Within r2SCAN, RbTaSb₂ (space group No. 15) is found to have a shear modulus of 9 GPa and a Young modulus of 23 GPa.
MnScVO₄ (space group No. 91) was studied in r2SCAN, where its shear modulus equals 64 GPa and its Young modulus equals 169 GPa.
NaCaSb (space group F-43m) was studied in r2SCAN+rVV10, where its shear modulus equals 19 GPa and its Young modulus equals 47 GPa.
Within r2SCAN+rVV10, Bi₂MnS₄ (space group No. 12) is found to have a shear modulus of 20 GPa and a Young modulus of 51 GPa.